{"compound": "ordered Hg₀.₈Zn₀.₂Te(11-20) surface", "space_group": "R3m, #160", "system": "4.5 Å thick film", "method": "DFT (LDA)", "electron affinity [eV]": 3.70}
{"compound": "YLuCl₆", "system": "Cl-site Te (Te_{Cl}) in a sheet, 1-in-24 replacement", "method": "DFT-r2SCAN", "electron affinity [eV]": 5.59}
{"compound": "B3 zinc oxide(110) surface", "system": "9.8 Å thick film", "method": "TPSS", "electron affinity [eV]": 4.71, "experimental value": "ZnO (P63mc): electron affinity 4.35 eV (approximate)"}
{"compound": "ordered Mg₀.₅Zn₀.₅Se(10-10) surface", "space_group": "P6₃mc, #186", "system": "7.2 Å thick film", "method": "DFT-PBE", "electron affinity [eV]": 4.06}
{"compound": "B₂NP(11-20) surface", "space_group": "R3m, #160", "system": "5.8 Å thick film", "method": "DFT (LDA)", "electron affinity [eV]": 4.47}
{"compound": "Ga5P3As2", "space_group": "R3m", "system": "(11-20) surface, 4.0 Å film", "method": "DFT-r2SCAN", "electron affinity [eV]": 3.60}
{"compound": "Cd₂ZnTe₃(010) surface", "space_group": "Imm2, #44", "system": "6.7 Å thick film", "method": "RPBE", "electron affinity [eV]": 3.41}
{"compound": "chalcopyrite silver aluminum selenide(110) surface", "system": "4.3 Å thick film", "method": "DFT-PBE", "electron affinity [eV]": 3.55}
{"compound": "GeSb₂Se₂Te₂", "space_group": "R3m, #160", "system": "isolated sheet, thickness 1 layer", "method": "rev-vdW-DF2", "remark": "doubtful", "electron affinity [eV]": 5.39}
{"compound": "Al5N3As2", "space_group": "I-4m2", "system": "(100) surface, 3.5 Å film", "method": "vdW-DF", "electron affinity [eV]": 3.37}
{"compound": "Mg4CdS5", "space_group": "I-4m2", "system": "(100) surface, 4.0 Å film", "method": "HSE03", "electron affinity [eV]": 3.06}
{"compound": "tetragonal SiS2", "space_group": "I-42d", "system": "(110) surface, 11.4 Å film", "method": "PBE0@PBE", "electron affinity [eV]": 3.60}
{"compound": "NaLaO₂ (sodium lanthanum oxide)", "system": "(110) surface slab, thickness t ≈ 8 Å", "method": "DFT-PBEsol", "electron affinity [eV]": 1.65}
{"compound": "tetragonal germanium dioxide(100) surface", "system": "4.5 Å thick film", "method": "PBE+D3(BJ)", "electron affinity [eV]": 5.95}
{"compound": "CdMnBr₂Cl₂", "system": "isolated sheet", "method": "DFT-PBEsol", "electron affinity [eV]": 4.38}
{"compound": "Si (silicon)", "system": "(111)-oriented surface, H-terminated 9.5 Å slab", "method": "DFT-HSE06", "electron affinity [eV]": 3.42}
{"compound": "AlOCl (aluminum oxychloride)", "space_group": "Pmmn, #59", "system": "isolated sheet, thickness 1 layer", "method": "DFT-r2SCAN", "electron affinity [eV]": 1.26}
{"compound": "CdZn₂SSe₂(010) surface", "space_group": "Cm, #8", "system": "6.1 Å thick film", "method": "DFT-PBE", "electron affinity [eV]": 3.94}
{"compound": "ordered In₀.₅Al₀.₅Sb(11-20) surface", "space_group": "P3m1, #156", "system": "4.5 Å thick film", "method": "DFT-PBEsol", "electron affinity [eV]": 3.77}
{"compound": "δ-GaSe", "space_group": "P63mc", "system": "sheet, 1 layer", "method": "PBE0@PBE", "electron affinity [eV]": 3.13, "experimental value": "GaSe (phase not stated): electron affinity 3.35 eV"}
{"compound": "ordered Mg₀.₅Cd₀.₅Te(11-20) surface", "space_group": "R3m, #160", "system": "11.6 Å thick film", "method": "DFT-PBE", "electron affinity [eV]": 3.80}
{"compound": "trigonal lithium niobate(11-20) surface", "system": "5.2 Å thick film", "method": "DFT (LDA)", "electron affinity [eV]": 3.08, "experimental value": "LiNbO3 (R3c): electron affinity 1.5 eV"}
{"compound": "Al₂CS(11-20) surface", "space_group": "R3m, #160", "system": "6.9 Å thick film", "method": "PBE0@PBE", "electron affinity [eV]": 3.14}
{"compound": "CdHgZn2S4", "space_group": "P3m1", "system": "(11-20) surface, 6.0 Å film", "method": "vdW-DF-cx", "electron affinity [eV]": 3.77}